Compound  Case  Functional  Remark  Result
elementary step CH$_{3}$CH$_{2}$I* → CH$_{3}$CHI* + H* on I-covered Ru(0001) with 4.9 preadsorbed I atoms per nm²  1.02 nm² of surface per periodic cell  r2SCAN+rVV10//rev-vdW-DF2  the same calculation in rev-vdW-DF2 missed its lab check on clean surfaces' barriers; the clean surface's value is doubtful  change in transition-state energy from the clean surface, with both energies relative to the gas 1.67 eV
Hhfac adsorbed on Rh(100)  Hhfac: hexafluoroacetylacetone (enol)  rev-vdW-DF2  this method missed its lab check  E$_{ads}$ (negative if bound) -2.41 eV; formation energy w.r.t. H$_{2}$O(g) + CH$_{4}$(g) + HF(g) + H$_{2}$(g) 7.34 eV
zincblende carborundum  Al incorporated on the Si sublattice paired with C on the Si site, 3C polytype, charge 0, spin 1/2, about Cs symmetry, nucleus: C with 3 Si at 1.85 to 1.87 Å and 1 Al at 1.95 Å, 3.27 Å from the atom with the most spin, mean of 2 alike  PBEsol on HSE06 geometries  -  isotropic ¹³C hyperfine coupling constant 4.52 MHz; ¹³C anisotropic hyperfine parameter b (A∥ = a + 2b) 5.31 MHz; spin-up minus spin-down electron count in the atom's Voronoi cell 0.050 electrons
amorphous In-Ga-O with In:Ga = 3:1  O atom (bonded to 2 In and 1 Ga; 2.92 Å from the defect) at an O vacancy (charge 0; the missing O was bonded to 4 In; nearest metals In at 1.8 Å, In at 2.0 Å, In at 2.4 Å, In at 2.6 Å and In at 3.3 Å)  LAK on r2SCAN geometries  such values missed their lab check; a learned potential made the glass; it may ionize in a larger cell  ¹⁷O quadrupole coupling C_Q (eQV_zz/h) 3.94 MHz
α-cristobalite SiO2(101) with 4.9 F per nm², then modified (added HF: 1.2 per nm²)  recoil ejection of H2O from the surface, kick along the outward normal to the group H2O as a whole, which has no covalent bonds to the surface and whose O lies 0.46 Å below the highest atom, 1.63 nm² cell at 0 K  HSE06 on r2SCAN geometries  not checked against measurements  energy cost of removing a neutral H$_{2}$O group with both fragment and surface held rigid 0.15 eV
monolayer Si$_{2}$SeTe in the SnS structure, Si and Se on top, Si and Te at the bottom  geometry optimization started from a polar phase  DFT-PBEsol  not checked against measurements; the polarization's branch is taken from another method; another form is lower than the polar one  in-plane 2D electric polarization 391 pC/m; Z$_{eff}$ per metal atom over its polar displacement 6.9 e
hydroxylated rutile-phase SnO$_{2}$(110) with 4.7 on-top OH and 4.7 bridging OH per square nanometre  surface O atom (bonded to H and Sn, and to Zn of the adsorbate; 0.1 Å above the adsorbate-free surface's top heavy atom; one of 2 alike) beside the adsorbed product of the step O-H* + O-ZnEt* → (O)2Zn* + C2H6 (earlier: ZnEt2 binds at O-H and loses Et as C2H6), at a coverage of 0.78/nm²  PBEsol ΔSCF on r2SCAN+rVV10 geometries  its lab check passed, but had no case like this; the product may have lower forms  binding energy E$_{b}$ of the oxygen 1s level with respect to the vacuum level of the surface without adsorbates (calibrated to one measured line) 537.18 eV; binding energy offset of the oxygen 1s photoemission peak from the substrate's own peak 1.24 eV
monoclinic hafnium(IV) oxide  Nb incorporated on the Hf sublattice paired with Sc incorporated on the Hf sublattice, charge -1, spin 1/2, about C1 symmetry, nucleus: Nb with 7 O at 1.96 to 2.28 Å, part of the defect and with the most spin  r2SCAN on HSE06 geometries  not checked against measurements  C$_{Q}$(⁹³Nb) 120 MHz
a Si vacancy near the interface of SiO2 on 4H-SiC(11-20)  6.8 Å into the 4H-SiC from interface 1, at a site bonded to 4 C, Fermi level at the VBM of 4H-SiC, against Si  DFT-HSE06  one site in one model; the defect moves or rebonds away from this site; not checked against measurements  formation energy (q = +2) 3.99 eV; formation energy (q = +1) 5.20 eV; formation energy (q = 0) 7.32 eV
transition state of the gas-phase protolysis TaH3Cp2 + HCl → TaH3CpCl + CpH  reaction path with spin multiplicity 1  ωB97X-D3(BJ)  -  imaginary frequency magnitude 88 1/cm; total Hirshfeld charge of the reactant 1 fragment 0.47 e
substrate-free ultrathin film of anatase-type TiO$_{2}$ (parent space group I41/amd, (101) orientation, 4 cation layers)  2×1 cell, 3 O replaced by 2 N, done 1 times on each face per 39 Å²  r2SCAN+rVV10  the same calculation in HSE06 missed its lab check; the k-mesh can miss a band edge  IE from the bulk valence band edge (two-face mean) 6.78 eV
Zn$_{2}$SnO$_{4}$ (P$_{4122}$) with substitutional Cl_O on 1.56% of O sites, 7.7×10²⁰ /cm³  periodic array of neutral dopants, site beside 3 Zn and 1 Sn, at the undoped r2SCAN lattice, no spin-orbit coupling  LAK on r2SCAN geometries  not checked against measurements  dopant-induced VB edge shift (host-core reference) -0.026 eV; spectral weight P$_{Km}$(k) of the valence band edge state 96 %; fraction of the valence band edge state on chlorine 0.2 %; dopant-induced CB edge shift (host-core reference) -0.001 eV; spectral weight retained by the conduction band edge 99 %; proportion of the CBM wavefunction residing on Cl 0.8 %